Simulation summary

Task: estimate the r2SCAN with HSE06 band edges result for Mo$_3$Si on a BP (001) substrate (remark: this method failed a lab check: a barrier's change between two contacts on one III–V crystal; this method failed a lab check: a barrier's change between two nitrides or other such compounds on Si or Ge).
Answer: electron barrier 1.23 eV and hole barrier 0.716 eV

Task: estimate the r2SCAN+rVV10 result for Ca (111) on top of rock salt-type TaC (110).
Answer: work of separation 3.36 J/m², work of adhesion (at most twice the metal's surface energy) 1.12 J/m², contact angle 0 degrees and spacing 1.86 Å

Task: estimate the r²SCAN result for BeCdS$_2$ (space group Pna2$_1$, no. 33).
Answer: volume 19 Å³/atom

Task: estimate the r2SCAN+rVV10 result for cubic NbN (100) deposited on AlGaAs$_2$ (112) [zincblende (110)] (remark: this method failed a lab check: work of separation).
Answer: work of separation 1.15 J/m²